[rev-vdW-DF2] ZrSe3 in P21/m: magnetic moment = 0.00 μB/atom
[r²SCAN] Ba2ZnO3 in #15, (10-1) face (remark: with the H2O split): energy of adsorption of H2O = -1.63 eV
[HSE06] K16Si7CSe8S16 in Cm: theoretical bandgap = 3.01 eV
[r²SCAN] Pb2Ti3O8 in #12: O vacancy formation energy E_vac at the surface = 4.88 eV
[r2SCAN+rVV10] Na2LiAlP2 in #72: magnetic moment = 0.00 μB/atom
[r²SCAN] TaNbMo in Fmm2, (113) surface: surface energy per unit area = 2.64 J/m^2
[r2SCANh] Ga7Al24AsN32 in #8: cell volume per atom = 10.7 Å³ per atom
[DD-r2SCANH with spin-orbit coupling] strontium zirconium selenide in #62: theoretical bandgap = 1.02 eV
[r²SCAN] barium nickel fluoride in #36: magnetic moment = 0.00 μB/atom
[r²SCAN] niobium digermanide in #180, (0001) face: surface energy per unit area = 1.86 J/m^2
[r²SCAN] Y5Nb2O12 in #12: magnetic moment = 0.00 μB/atom
[r²SCAN] Sn4As3 in #166, (0001) face (remark: on (0001), nearest to As and Sn): r2SCAN H2O* dissociation barrier = 1.17 eV, r²SCAN barrier height Eb for dissociative chemisorption of gaseous H2O = 1.05 eV, adsorption energy ΔE_ads of H2O dissociated into neighboring fragments, calculated with r2SCAN = 0.91 eV, r2SCAN saddle-point energy for H2O dissociation = 1.048 eV